DFT results

crystal & symmetry & case & functional & remark & result & observed \\
\hline
orthorhombic CuGa$_{3}$ & Cmmm, No. 65 & - & r²SCAN & doubtful: it relaxed to a cell whose proportions differ from the given one's by over 8% & DOS near E$_{F}$ (about ±0.2 eV) 0.320 states/eV per atom; avg. Fermi velocity v$_{F}$ 11.58 10⁵ m/s & - \\
Ru5Ge & Cmmm & - & r²SCAN & - & DOS near E$_{F}$ (about ±0.2 eV) 1.035 states/eV per atom & - \\
Ti2MoGe2 & P4/mbm & - & r²SCAN & - & DOS near E$_{F}$ (about ±0.2 eV) 0.359 states/eV per atom & - \\
Co4LiGaGe2 & P4/mmm & - & vdW-DF3-opt2 & - & DOS near E$_{F}$ (about ±0.2 eV) 0.647 states/eV per atom & - \\
tetragonal Pd$_{5}$Al & P4/mmm, No. 123 & - & r²SCAN & - & DOS near E$_{F}$ (about ±0.2 eV) 1.095 states/eV per atom & - \\
monoclinic TaPdTe$_{4}$ & Cm, No. 8 & -1% biaxial strain in the (100) plane & LDA & - & DOS near E$_{F}$ (about ±0.2 eV) 0.573 states/eV per atom & - \\
Sr2Pt6Si & C2/m & -1.5% uniaxial strain along [100] & r²SCAN & - & DOS near E$_{F}$ (about ±0.2 eV) 0.315 states/eV per atom; total energy per atom referenced to zero strain 2.300 meV atom⁻¹; σ$_{uniaxial}$ (tensile > 0) -2.523 GPa & - \\
tetragonal RhPtAg$_{2}$Al$_{4}$ & P4mm, No. 99 & - & PBEsol & - & DOS near E$_{F}$ (about ±0.2 eV) 0.345 states/eV per atom; G$_{H}$ 25.12 GPa; polycrystalline Young's modulus (Hill) 71.17 GPa; elastic constant C$_{11}$ 154.0 GPa; elastic constant C$_{12}$ 151.2 GPa; elastic constant C$_{13}$ 133.8 GPa & - \\
orthorhombic WNb & Cmme, No. 67 & - & LDA+SOC & - & DOS near E$_{F}$ (about ±0.2 eV) 0.651 states/eV per atom; avg. Fermi velocity v$_{F}$ 5.924 10⁵ m/s & - \\
trigonal Hf$_{3}$ZrBi$_{2}$P$_{2}$ & P3m1, No. 156 & - & LDA & - & DOS near E$_{F}$ (about ±0.2 eV) 0.278 states/eV per atom & - \\
trigonal diniobium carbide (Nb$_{2}$C) & P$\bar{3}$m1, No. 164 & +2.4% shear strain between [1-100] and [11-20] & r2SCAN+rVV10 & - & DOS near E$_{F}$ (about ±0.2 eV) 0.333 states/eV per atom; avg. Fermi velocity v$_{F}$ 3.260 10⁵ m/s & - \\
trigonal Pt$_{2}$Co$_{7}$Ni & P3m1, No. 156 & at 20 GPa & r2SCAN-L & - & DOS near E$_{F}$ (about ±0.2 eV) 0.689 states/eV per atom; near-E$_{F}$ spin polarization -57.46 %; largest local magnetic moment (spin contribution) 1.770 Bohr magnetons & - \\
rhombohedral germanium diselenide (GeSe$_{2}$) & R$\bar{3}$m, No. 166 & - & vdW-DF-cx & doubtful: it relaxed to a cell whose proportions differ from the given one's by over 8% & DOS near E$_{F}$ (about ±0.2 eV) 0.459 states/eV per atom; avg. Fermi velocity v$_{F}$ 4.741 10⁵ m/s & - \\
tetragonal ZrRuSi & P4/nmm, No. 129 & - & LAK & - & DOS near E$_{F}$ (about ±0.2 eV) 0.430 states/eV per atom & - \\
B2 neptunium arsenide & - & - & PBEsol+SOC & - & DOS near E$_{F}$ (about ±0.2 eV) 2.215 states/eV per atom; largest local magnetic moment (spin contribution) 3.420 Bohr magnetons; max. abs. orbital moment on a single atom 2.556 Bohr magnetons & NpAs (NaCl type, Fm-3m): ordered moment = 2.5 μB (for Np) \\
hexagonal ZrNi$_{2}$Sb & P6$_{3}$/mmc, No. 194 & - & HSE12 & - & DOS near E$_{F}$ (about ±0.2 eV) 0.409 states/eV per atom & - \\
tetragonal Ca$_{6}$Mg$_{2}$CN & P4/mmm, No. 123 & at 1 GPa & r²SCAN & - & DOS near E$_{F}$ (about ±0.2 eV) 0.830 states/eV per atom & - \\
tetragonal Ba$_{2}$PdHg$_{3}$Ga$_{4}$ & P$\bar{4}$m2, No. 115 & - & r2SCAN+SOC & - & DOS near E$_{F}$ (about ±0.2 eV) 0.419 states/eV per atom & - \\
rhombohedral Mn$_{3}$Sn$_{2}$Se$_{2}$ & R$\bar{3}$m, No. 166 & on the lattice of Mn3Sn2S2 & PBEsol & - & DOS near E$_{F}$ (about ±0.2 eV) 0.331 states/eV per atom; near-E$_{F}$ spin polarization -53.90 %; largest local magnetic moment (spin contribution) 1.744 Bohr magnetons; MAE (positive for easy axis) 0.067 meV atom⁻¹; MAE per unit volume (positive for easy-axis anisotropy) 0.684 MJ/m³; μ$_{orb}$ of the most magnetic element 0.034 Bohr magnetons & - \\
tetragonal Rb$_{2}$Ga$_{2}$PbSn & P4mm, No. 99 & - & PBEsol & doubtful & DOS near E$_{F}$ (about ±0.2 eV) 0.426 states/eV per atom & - \\
trigonal Nb$_{3}$W$_{2}$Mo$_{4}$ & P$\bar{3}$m1, No. 164 & - & LDA (VWN) & doubtful & DOS near E$_{F}$ (about ±0.2 eV) 0.533 states/eV per atom & - \\
orthorhombic InSb$_{3}$Se$_{2}$Te$_{4}$ & Imm2, No. 44 & - & PBEsol & - & DOS near E$_{F}$ (about ±0.2 eV) 0.509 states/eV per atom & - \\
orthorhombic VAsSiO & Pmma, No. 51 & - & PBEsol & - & DOS near E$_{F}$ (about ±0.2 eV) 0.501 states/eV per atom; near-E$_{F}$ spin polarization 25.17 %; largest local magnetic moment (spin contribution) 1.278 Bohr magnetons & - \\
SnSbSe2 & P21/m & - & HSE06 & - & DOS near E$_{F}$ (about ±0.2 eV) 0.159 states/eV per atom & - \\